First-principles data

- α-cristobalite SiO2(101) with 4.9 single silanols per nm², loss peak (mostly the O-H stretch of weakly hydrogen-bonded OH bonded to Si; the lower in wavenumber of 2 such) in the infrared difference spectrum (after less before, reacting groups only, field normal to the surface, 20 cm-1 line width) of the step O-H* + SiMe3(OMe) → O-SiMe2(OMe)* + CH4, 1.6 nm² cell: r2SCAN+rVV10 (remark: not checked against measurements; the product may have lower forms) magnitude of the negative IR difference peak per cell, as the intensity of one line of equal height 36 km/mol
- hydroxylated monoclinic HfO2 (-111) facet with 2.3 terminal OH and 2.3 μ-OH groups per nm², surface Hf atom (bonded to 6 O, and to F of the adsorbate; 1.6 Å below the adsorbate-free surface's top heavy atom) beside intact adsorbed SiMe3F, adsorption density 0.76 nm⁻²: r2SCAN+rVV10 (remark: at best metastable, as a reacted form is lower) shortest Hf–O bond length 2.03 Å, largest bond length d(Hf–O) 2.25 Å, Hf–F(ads) bond length 2.27 Å
- bare wurtzite ZnO(10-10), Br atom (bonded to 2 Zn of the surface) of reacted HBr (split into Br (on Zn) and H (on O)), coverage 0.75 per nm²: HSE06 ΔSCF on r2SCAN+rVV10 geometries (remark: not checked against measurements; other products may be lower) chemical shift ΔE_b of the bromine 3d5/2 binding energy relative to bromine bonded to hydrogen in HBr vapour -3.21 eV
- 2-atom Fe cluster on a single sheet of h-BN, lowest-energy structure found, unreacted with the surface: GGA-PBEsol (remark: the same calculation in r2SCAN+rVV10 missed its lab check) energy gain per atom on clustering of isolated adatoms (positive if clustering is favorable) 1.32 eV, single-atom removal energy, referenced to an isolated adatom on the surface 2.63 eV, formation energy per metal atom (reference: bulk metal) 3.77 eV, per-atom atomization energy of the supported cluster, to free atoms and the bare surface 1.88 eV
- 4H-CSi, missing Si atom neighboring a vanadium dopant on a Si site, first defect on the hexagonal (h) and second on the cubic (k) Si site, net magnetic moment 1 μB when the charge is -2 and 0 μB when it is -3: HISS (remark: the spin is unsure; may be a broken-symmetry spin state) ΔQ (-2/-3) 0.81 amu^½ Å, maximum atomic displacement between charge states -2 and -3 0.08 Å
- β-Ga2O3 (space group C2/m), N dopant on an O site neighboring a Mg dopant on a Ga site, charge +3, spin 1/2, on the O site with 3 Ga at a mean 1.91 Å and the Ga site with 6 O at a mean 2.00 Å, about C1 symmetry, nucleus: O with 1 N at 1.34 Å, 1 Ga at 1.98 Å and 1 Mg at 2.17 Å, 1.34 Å from the atom with the most spin: r2SCAN on HSE06 geometries (remark: in a test radical the isotropic part was over 25% off the all-electron value) a_iso(¹⁷O) -31.7 MHz, anisotropic ¹⁷O hyperfine coupling constant b (A∥ = a + 2b) -27.2 MHz
- adsorbate-free Al(111) surface, ordered monolayer of the carboxylic acid C8H8O2 (R-COOH → RCOO* + ½ H2, R = benzyl), packing density 4.15 molecules/nm², 2 per supercell: rev-vdW-DF2 (remark: this kind of calculation missed its lab check) monolayer height, measured from the uncoated surface's highest atom to the molecules' highest atom with H omitted 6.9 Å
- organosilicate glass (SiCOH) with one methyl group to three Si (modelled as Si30C10O55H30), reaction Si-CH3 + HBr → Si-Br + CH4 of one molecule with one Si-CH3 bond, at one 1.83 Å bond picked for a low transition state, with the attacked Si bonded to 3 O and 1 C, and the leaving C to 3 H and 1 Si at angles of 110°, 110° and 112° to the bond: r2SCAN on r2SCAN+rVV10 geometries (remark: the same calculation in r2SCAN+rVV10 missed its lab check on reaction energies; the glass is a bond-switching model) E_products − E_reactants (free molecule and empty glass as reactants, byproduct removed to the gas phase) -0.89 eV